compound  space group  functional  strong-absorption edge at α = 10 × 10⁴ cm⁻¹ [eV]  reflectance R at λ = 589 nm [%]  real part of the complex refractive index at 589 nm  589 nm extinction coefficient  real part of the complex refractive index at 193 nm  193 nm extinction coefficient
ordered Cd0.25Mg0.75Te  Pmm2, #25  HLE17  3.307  17.39  2.431  0.000  2.036  1.582